DFT results

| crystal | symmetry | system | functional | remark | result |
|---|---|---|---|---|---|
| TlBaAsS₄ | P2₁/m, no. 11 | - | r2SCAN+rVV10 | - | specific heat capacity at constant volume c_V (T = 298 K) 0.295 kJ/(kg K) |
| Co₂Pt₂O₇ | Fd3̄m, no. 227 | - | r2SCAN+U | - | phonon free energy F_ph(50 K) 69 meV atom⁻¹; phonon free energy F_ph(100 K) 68 meV atom⁻¹; phonon free energy F_ph(200 K) 59 meV atom⁻¹; phonon free energy F_ph(298 K) 43 meV atom⁻¹; phonon free energy F_ph(600 K) -41 meV atom⁻¹; phonon free energy F_ph(1000 K) -208 meV atom⁻¹ |
| Gd₄Al₄O₁₁ | Pm, no. 6 | - | r2SCAN meta-GGA | - | phonon free energy F_ph(50 K) 70 meV atom⁻¹; phonon free energy F_ph(100 K) 68 meV atom⁻¹; phonon free energy F_ph(200 K) 60 meV atom⁻¹; phonon free energy F_ph(298 K) 45 meV atom⁻¹; phonon free energy F_ph(600 K) -36 meV atom⁻¹; phonon free energy F_ph(1000 K) -199 meV atom⁻¹ |
| In₂Al₄O₉ | P3̄c1, no. 165 | - | r2SCAN meta-GGA | - | shortest Al–O bond length 1.88 Å; shortest In–O bond length 2.08 Å |
| CaH₂P₄O₁₂ | P2₁/c, no. 14 | - | HSE06 hybrid DFT | - | optical permittivity ε_opt 2.28; optical index n 1.51; linear birefringence 0.029; normal-incidence reflectivity from ε_∞ 0.041; electronic polarizability 17.5 Å³ per formula unit |
| MgMnIn4S8 | R3m | - | r2SCAN meta-GGA | may be too low, without LO-TO splitting | highest phonon frequency ω_max 387 1/cm |
| Ba₆Y₂W₃O₁₈ | R3̄m, no. 166 | p-type transport | r2SCAN + SOC | - | Seebeck coefficient (1e+18 cm⁻³ doping, 300 K) 760 μV/K; Seebeck coefficient (1e+19 cm⁻³ doping, 300 K) 562 μV/K; Seebeck coefficient (1e+20 cm⁻³ doping, 300 K) 368 μV/K; Seebeck coefficient (1e+21 cm⁻³ doping, 300 K) 188 μV/K |
| BaAsSe₃ | P2₁/c, no. 14 | at 600 K | r2SCAN+rVV10 | - | phononic part of the thermal conductivity 0.53 W/(m K); κ_L (isotopically pure) 0.53 W/(m K); lattice thermal conductivity at a grain size of 100 nm 0.46 W/(m K); phonon thermal diffusivity D_ph 0.39 mm²/s; C_V/V 1.36 MJ/(m³ K); heat-capacity-weighted anharmonic phonon linewidth as a percentage of frequency 5.4 |